Computed values

At the PET-OMat-S (machine-learned potential) level, Sc4Ag2InAl in R-3m (remark: without LO-TO splitting) shows a highest zone-center phonon of 263 cm⁻¹. At the DFT (r2SCAN) level, Ti3Mo2 in R-3m shows a density of states within about 0.2 eV of the Fermi level of 1.178 states/eV per atom. According to MS-PBEl, FeCo5Al2 in I4/mmm has a magnetic moment of 1.22 μB per atom. At the DFT (PBEsol) level, MnFe8Pd3 in Pmmm shows a lattice constant a of 4.037 Å, a lattice constant b of 4.059 Å, a lattice constant c of 9.171 Å, a density of 9.070 g/cm³ and a mean distance to the nearest neighbour of 2.519 Å.